First-principles data

[PBEsol on r2SCAN geometries] interstitial Be in organosilicate glass (SiCOH) with CH₂ making up a quarter of the inter-silicon bridges, q = +2 e, Fermi level in mid-gap, arithmetic mean over the global-minimum sites of the cells (remark: not checked against measurements; the glass is a bond-switching model): solution energy (against bulk Be) = 2.03 eV, solution energy (against a free Be atom) = -1.95 eV
[PBEsol on r2SCAN geometries] Ti₂AlN (space group P6₃/mmc, #194), point defect Mg(Al) (remark: not checked against measurements): solution energy (against bulk Mg and bulk Al) = 1.16 eV